Formula, Symmetry, Case, Method, Remark, Result
AcHO, "F-43m, no. 216", "(110) face, 6.2 Å slab", MACE-MPA-0 (machine-learned potential), -, surface energy 0.62 J/m2
Nb4SnC2S, P-6m2, "(11-20) surface, 4.9 Å film", PET-OMat-S (machine-learned potential), -, surface energy 1.88 J/m2
Ta2Te3, C2/m, "sheet, 2 layers", GGA-PBEsol, -, density of states within about 0.2 eV of the Fermi level 0.408 states/eV per atom
Ag3F7Si, "Cm, no. 8", "substitutional gallium on the silicon site, 1 out of 4", GGA-PBEsol, -, net spin moment of the cell 0.997 μB; largest spin moment on one atom 0.125 μB
LiCuAl2Se4 (lithium copper aluminum selenide), "I-42m, no. 121", -, r²SCAN, -, mean electron mass 0.21 m_e
Ag2Ga2PoSe3, "C2, no. 5", "neutral polonium monovacancy, 32-site supercell", HSE, -, mean outward shift of the defect site's first shell of neighbours -0.096 Å; largest shift of a host atom 0.840 Å
HfGe2 (hafnium germanide), "P6_222, no. 180", "(0001) face, 7.0 Å slab", HSEsol, doubtful, density of states within about 0.2 eV of the Fermi level 0.508 states/eV per atom
FeRhS4 (iron rhodium sulfide), "P2_1/c, no. 14", "(010) face, 5.5 Å slab", GGA-PBEsol, -, mean distance to the nearest neighbour 2.197 Å; distance between the film's outermost nuclei 3.969 Å; shortest distance between two atoms 2.161 Å